According to HSE06, the (1 1 0) face of Mg3PtPd intermetallic (Cmcm) (8.8-Å-thick slab) has a work function Φ of 3.61 eV.
At the LDA level, a 2D sheet of SnAsTe3 (R3m) (layer number N = 1) shows a work function Φ of 5.13 eV.
At the GGA-PBEsol level, the (1 1 0) face of MgPd2Cu intermetallic (Fm-3m) (10.7-Å-thick slab) shows a work function Φ of 4.38 eV.
According to r²SCAN, the (10-10) surface of Nb2Ru (P-3m1) (11.7 Å film) has a work function Φ of 3.86 eV.
According to GGA-PBEsol, the (11-20) face of Sc4PtNi2Au intermetallic (R-3m) (6.8-Å-thick slab) has a work function Φ of 3.61 eV.
At the HSE06 level, a thin film exposing the (101) face of Zr4GaSi (zirconium gallium silicide) (approximately 8 Å thick, indexed in the ordered unit cell, with Sn on the outermost Ga sites) shows a work function Φ of 3.47 eV.
According to r²SCAN, the (10-10) face of ZrMoN2 (zirconium molybdenum nitride) (P31m) (6.0-Å-thick slab) has a work function Φ of 3.40 eV.
At the r²SCAN level, the (11-20) face of SrCa2Mg2Ga2 intermetallic (R-3m) (12.1-Å-thick slab) shows a work function Φ of 3.38 eV.
According to GGA-PBEsol, molybdenum-site tungsten (next to 6 Se) in a sheet of NbMo2Se4Te2 (1 in every 6 substituted) (remark: doubtful: the cells may differ in a second way, such as a distortion that only some of them made, so their differences needn't come from the stated change) has a work function Φ of 5.08 eV.
At the LDA level, an ordered InTe0.5Se0.5(11-20) slab (R-3m) (4.2-Å-thick slab) shows a work function Φ of 5.03 eV.
At the HSE06 level, the (1 0 1) face of TiVZn4 intermetallic (P4/mmm) (10.6-Å-thick slab) shows a work function Φ of 4.31 eV.
According to HSE06, the (1 1 0) face of Nb2FePd intermetallic (P4/mmm) (6.0-Å-thick slab) has a work function Φ of 4.13 eV.